formula & symmetry & functional & result \\
\hline
hexagonal AgCm$_{3}$SnS$_{7}$ & P6$_{3}$, no. 173 & DFT (r2SCAN) & shortest Sn–S bond length 2.38 Å; shortest Ag–S bond length 2.47 Å; closest curium–sulfur separation 2.79 Å \\
tetragonal ScCoRh$_{2}$B & P4/mmm, no. 123 & DFT (r2SCAN) & shortest Co–B bond length 1.95 Å; shortest Rh–B bond length 2.05 Å; shortest Sc–Rh bond length 2.82 Å \\
Cs4Pa3UO12 & Im-3m & DFT (r2SCAN) & shortest U–O bond length 2.20 Å; shortest Pa–O bond length 2.21 Å; shortest Cs–O bond length 3.12 Å \\
rhombohedral CoBO$_{3}$ & R$\bar{3}$c, no. 167 & r2SCAN+U & shortest B–O bond length 1.37 Å; shortest Co–O bond length 1.92 Å \\
tetragonal YIrSbO & P4/nmm, no. 129 & DFT (r2SCAN) & shortest Y–O bond length 2.29 Å; shortest Ir–Sb bond length 2.59 Å \\
rhombohedral RbKAl$_{2}$Cl$_{8}$ & R$\bar{3}$, no. 148 & r2SCAN+rVV10 & shortest Al–Cl bond length 2.14 Å; shortest K–Cl bond length 3.15 Å; shortest Rb–Cl bond length 3.45 Å \\
monoclinic NH$_{4}$HS$_{2}$O$_{7}$ & P2$_{1}$/c, no. 14 & r2SCAN+rVV10 & shortest H–O bond length 1.02 Å; shortest N–H bond length 1.02 Å; shortest S–O bond length 1.42 Å \\
monoclinic Sr$_{3}$EuHf$_{4}$O$_{12}$ & Pm, no. 6 & DFT (r2SCAN) & shortest Hf–O bond length 2.08 Å; shortest Eu–O bond length 2.51 Å; shortest Sr–O bond length 2.52 Å \\
orthorhombic Zr$_{3}$Ti & Imm2, no. 44 & DFT (r2SCAN) & shortest Zr–Ti bond length 3.07 Å \\
triclinic C$_{13}$H$_{16}$FN$_{5}$O$_{2}$S$_{2}$ & P$\bar{1}$, no. 2 & r2SCAN+rVV10 & shortest O–S bond length 1.44 Å; shortest N–S bond length 1.61 Å \\
monoclinic Tl$_{3}$PmAc$_{2}$S$_{6}$ & C2/m, no. 12 & r2SCAN+rVV10 & shortest Pm–S bond length 2.84 Å; shortest Ac–S bond length 2.98 Å; shortest Tl–S bond length 3.21 Å \\
rhombohedral Ta$_{7}$Mo & R$\bar{3}$m, no. 166 & DFT (r2SCAN) & shortest Ta–Mo bond length 2.79 Å; nearest-neighbour Ta–Ta distance 2.80 Å \\